Simulation summary

Compound & Space group & Case & Theory & Remark & Result \\
\hline
YGaAl2N4 & C2/m & -0.5% uniaxial strain along [100] & PBEsol & - & CBM effective mass 0.44 mₑ \\
Ag2B3 & P63/mmc & on the lattice of Ru2B3 & LDA & doubtful & average DOS within approximately ±0.2 eV of the Fermi level 0.265 states/eV per atom \\
orthorhombic Sc2In2YN5 & Imm2, orthorhombic & - & SevenNet-0 (machine-learned potential) & - & polycrystalline shear modulus in the Voigt-Reuss-Hill approximation 85.38 GPa; Young's modulus E in the Hill approximation 220.1 GPa; Poisson's ratio νH in the Hill approximation 0.289; longitudinal wave speed cL in a polycrystal 6.809 km/s; polycrystalline transverse sound velocity 3.711 km/s; θD from elastic constants 526.6 K \\
rhombohedral LiNbS3 & R3c, rhombohedral & 16 GPa & PBEsol & doubtful & average DOS within approximately ±0.2 eV of the Fermi level 0.070 states/eV per atom \\